{"formula": "TaWO4", "sg": "Cmmm, #65", "xc": "r2SCAN+U", "Vzz(Ta) [×10²¹ V/m²]": -30.7, "electric field gradient asymmetry η at the tantalum nucleus": 0.85, "magnitude of e²qQ/h at the Ta site [MHz]": 2353, "highest ν_NQR(Ta) [MHz]": 465, "Vzz(W) [×10²¹ V/m²]": 10.5, "electric field gradient asymmetry η at the tungsten nucleus": 0.01}